DFT results

Q: What does r2SCAN give for (10$\bar{1}$0) cleavage through a layer of interstitial Cu in GaN (gallium nitride) (P6$_3$mc) (B4 structure, planar density of copper atoms 1.51/nm², equivalent to 1 in 4 primitive cells of the plane, zero net cell charge, atomic layers 1.84 Å apart at the cleavage plane, each half ending in Ga and N) (remark: not checked against measurements)?
A: The change in relaxed work of separation per Cu atom (bulk-to-surface segregation energy, negative if embrittling) is -4.25 eV, the relative change in relaxed cleavage energy compared with the pristine crystal is -27.7 % and the relaxed work of separation W$_{sep}$ (both surfaces combined) is 2.68 J m-2.